{"formula": "BP (F-43m) with Ge on 6.25% of the P sites (2.7×10²¹ cm⁻³)", "case": "periodic array of neutral dopants, at the undoped r2SCAN lattice, no spin-orbit coupling", "xc": "HSE06 on r²SCAN geometries", "remark": "not checked against measurements", "dopant scattering potential for holes (rms matrix element times cell volume, between states 0.98 Å⁻¹ apart and 0.48 eV from the band edge) [eV Å³]": 110}
{"formula": "bulk BAs (F-43m) in which Si substitutes for 6.25% of the As (N_Si = 2.3×10²¹ cm⁻³)", "case": "periodically doped with neutral impurities, r2SCAN cell parameters from before doping, excluding SOC", "xc": "DFT (r2SCAN)", "remark": "not checked against measurements", "dopant scattering potential for holes (rms matrix element times cell volume, between states 0.93 Å⁻¹ apart and 0.52 eV from the band edge) [eV Å³]": 57}
{"formula": "cubic SiC (3C, F-43m) doped with 7.6×10²⁰ cm⁻³ Mg (1.56% of the C sites)", "case": "non-SOC calculation, ordered array of charge-neutral dopants, undoped r2SCAN cell parameters, dopant point group 3m", "xc": "DFT (r2SCAN)", "remark": "not checked against measurements; another form is close in energy, and other methods may prefer it", "dopant scattering potential for holes (rms matrix element times cell volume, between states 0.62 Å⁻¹ apart and 0.14 eV from the band edge) [eV Å³]": 16}